Computed values

Calculations on the (010) surface of Ge3SiC4 [Cm] (6.5 Å film) with DFT (LDA) yield a calculated band gap of 0.0 eV.
With DFT-r2SCAN, we obtain for Te_P (site 1 of 5) in monoclinic beryllium diphosphide (BeP₂) [C2/c, #15] (1/16 substitution) a substitution energy of 1.9 eV.
Calculations on the (10-10) surface of TiMn2O6 [P-31m] (16.5 Å film) with DFT-r2SCAN (remark: not the ground state) yield a mean distance to the nearest neighbour of 1.844 Å, a distance between the film's outermost nuclei of 15.34 Å and a shortest distance between two atoms of 1.752 Å.
With r2SCAN+D3(BJ), we obtain for Fe_Mo (site 2 of 2) in orthorhombic zirconium molybdenum rhenium sulfide (ZrMo₂ReS₈) [Pmm2, #25] (1/4 substitution) a lattice constant a of 3.279 Å, a lattice constant b of 12.00 Å, a lattice constant c of 5.610 Å, a mean distance from the doped site to its 6 nearest neighbours of 2.328 Å and a change in volume per atom of -1.127 %.
With DFT-HSE06, we obtain for Nb substituting for Ta in TaIr [I41/amd] (1 in 18) a density of states within about 0.4 eV of the Fermi level of 0.384 states/eV per atom.
Calculations on a (100)-oriented orthorhombic intermetallic FeCoPt surface [Imm2, #44] (3.9 Å thick layer) with DFT-PBEsol yield a work function of 4.8 eV.
With DFT-r2SCAN, we obtain for neutral v_Rb in orthorhombic rubidium thallium iodide (RbTl₃I₄) [Cmmm, #65] (32-atom host supercell, chemical potentials taken from the elemental phases) a defect formation energy of 4.1 eV.
Calculations on neutral Sn_Au in tetragonal intermetallic NiAuSn₄ [P4/mmm, #123] (24-atom host supercell, chemical potentials taken from the elemental phases) with SevenNet-0 (machine-learned potential) yield a defect formation energy of 0.8 eV.
With r2SCAN+SOC, we obtain for a (110)-oriented tetragonal intermetallic MoRh surface [P4/mmm, #123] (11.5 Å thick layer) a density of states within about 0.2 eV of the Fermi level of 0.823 states/eV per atom.
Calculations on the (100) surface of Zn5S2Te3 [I-4m2] (8.2 Å film) with DFT-PBEsol yield a calculated band gap of 1.5 eV.
Calculations on the (001) surface of Au2Ag3 [C2/m] (9.1 Å film) with PET-OMAD-S (machine-learned potential) yield a surface energy of 1.3 J/m².
Calculations on La3Ni2N3P2 [I4/mmm] with DFT-PBEsol yield an elastic constant C33 of 337.4 GPa, an elastic constant C44 of 82.48 GPa, a Poisson's ratio (Hill average) of 0.272, a longitudinal speed of sound in a polycrystal of 6.199 km/s, a transverse speed of sound in a polycrystal of 3.469 km/s and an elastic Debye temperature of 465.2 K.
With r2SCAN+SOC, we obtain for Bi_Sb (site 5 of 5) in triclinic ordered GaAs₀.₃₇₅Sb₀.₆₂₅ [P1, #1] (1/10 substitution) a density of states within about 0.4 eV of the Fermi level of 0.033 states/eV per atom.
Calculations on monoclinic barium silver chromium telluride (BaAgCrTe₃) [P2₁/m, #11] with MACE-MPA-0 (machine-learned potential) yield a lowest optical phonon at the zone centre (negative if imaginary) of 30.83 cm⁻¹.
With DFT-r2SCAN, we obtain for monoclinic ordered Pb₂CdS₁.₅Se₁.₅ [C2/m, #12] (remark: doubtful) a mean electron mass of 0.19 electron masses.
Calculations on a (001) slab of orthorhombic bismuth indium selenide (BiInSe₃) [Pnma, #62] (13.5 Å thick layer) with HSE03+SOC yield a calculated smallest direct gap of 1.545 eV.
Calculations on neutral v_Pt (site 2 of 5) in trigonal ordered PtS₀.₂Se₁.₆Te₀.₂ [P3m1, #156] (45-atom host supercell, chemical potentials taken from the elemental phases) with PET-MAD-S 1.6 (machine-learned potential) (remark: doubtful: it includes the strain energy of another functional's geometry) yield a defect formation energy of 3.5 eV.
Calculations on monoclinic barium calcium indium antimonide (Ba₂CaIn₂Sb₄) [C2/m, #12] with N12 (remark: doubtful: it includes the strain energy of another functional's geometry) yield an energy of formation of -0.6 eV per atom.
With SevenNet-0 (machine-learned potential), we obtain for As substituting for Te (site 2 of 7) in Cd2Hg2Zn3Te7 [Cm] (1 in 21) a substitution energy of 0.8 eV.
Calculations on cubic intermetallic ZrCoNiSn [F4̄3m, #216] with DFT-PBEsol yield an elastic constant C44 of 65.30 GPa, a Poisson's ratio (Hill average) of 0.367, a longitudinal speed of sound in a polycrystal of 5.132 km/s, a transverse speed of sound in a polycrystal of 2.355 km/s and an elastic Debye temperature of 320.8 K.
Experimentally, Pd (Fm-3m) has a band gap of 0 eV (a metal, no gap). With PBEsol+DMFT, we obtain for hcp palladium [P6₃/mmc, #194] a calculated band gap of 0.0 eV.
Calculations on the (100) surface of Hf2CoSn [P21/m] (16.3 Å film) with DFT-HSE06 (remark: doubtful: it includes the strain energy of another functional's geometry) yield a surface energy of 1.4 J/m².
With rev-vdW-DF2, we obtain for Na substituting for In in InN [F-43m] (1 in 16) (remark: doubtful: it includes the strain energy of another functional's geometry) a substitution energy of 3.1 eV.
With rVV10, we obtain for a 2D sheet of trigonal Hf₃S₄Se₂ [P31m, #157] (2 monolayers) an ionization potential of 6.1 eV.
Calculations on Li_Mg in hexagonal intermetallic Mg₃Ir₂CuIn₃ [P6̄2m, #189] (1/9 substitution) with TM (remark: doubtful: it includes the strain energy of another functional's geometry) yield a substitution energy of 0.3 eV.
With DFT-HSE06, we obtain for the (110) surface of HfTaMn2 [P4/mmm] (4.3 Å film) a density of states within about 0.2 eV of the Fermi level of 0.669 states/eV per atom, a spin polarisation near the Fermi level of -22.42 % and a largest spin moment on one atom of 3.319 μB.
Calculations on monoclinic Cu₂AgLi₃P₂S₈ [C2, #5] with PET-OMat-S+D3(BJ) (machine-learned potential) yield a shear modulus (Hill average) of 19.40 GPa, a Young's modulus (Hill average) of 52.17 GPa, a highest zone-centre vibration of the computed cell of 530.8 cm⁻¹, an energy of mixing from Ag2CuPS4 and Li2CuPS4 in the Aem2 structure of 2.633 meV/atom, a Poisson's ratio (Hill average) of 0.344 and a longitudinal speed of sound in a polycrystal of 5.014 km/s.
With DFT (LDA), we obtain for O substituting for N (site 1 of 8) in ScInAl2N4 [P3m1] (1 in 32) a calculated widest gap near the Fermi level of 1.247 eV and a calculated gap between filled and empty levels of 0.000 eV.
With HSE12, we obtain for a (101̄0)-oriented hexagonal Zn₃SeTe₂ surface [P6₃mc, #186] (7.2 Å thick layer) an electron affinity of 3.2 eV.
Calculations on a neutral Al vacancy in Ag2CuAl2 [R-3m] (35-atom cell, from the pure elements) with DFT-HSE06 (remark: doubtful: it includes the strain energy of another functional's geometry) yield a defect formation energy of 0.9 eV.
With DFT-PBEsol, we obtain for a slab model of the (001) surface of copper bismuth oxide (CuBiO₃) (film thickness ~13 Å, plane indexed on the ordered lattice, P replacing the outermost Bi atoms) (remark: doubtful: the gap is so narrow that the bands may be crossed or inverted) a calculated smallest direct gap of 0.193 eV.
Calculations on a (110)-oriented tetragonal Zn₂PAt surface [I4̄2d, #122] (8.5 Å thick layer) with DFT-HSE06 yield an electron affinity of 3.3 eV.